Computed values

Formula	Symmetry	System	Functional	Remark	Result
wurtzite aluminum nitride	No. 186	As-for-N substitution, charge +1, spin 1/2, about C3v symmetry, nucleus: Al with 4 N at 1.86 to 1.93 Å, 4.77 Å from the atom with the most spin, mean of 3 alike	DD-PBE0 on HSE06 geometries	the sign means little, as η is near 1	²⁷Al quadrupolar coupling constant -5.94 MHz
corundum (aluminum oxide)	-	C-for-Al substitution, charge +3, spin 1, about C1 symmetry, nucleus: Al with 6 O at 1.84 to 2.03 Å, 2.0 Å from the atom with the most spin	r2SCAN on HSE06 geometries	-	²⁷Al quadrupolar coupling constant 4.75 MHz; net spin within the atom's Voronoi cell -0.011 electrons